2H-ScCuO2, mercury substituting for copper (Hg_Cu), 1 in 8 / DFT-r2SCAN / total magnetic moment per cell: 1 μ_B / largest atomic spin magnetic moment: 0.134 μ_B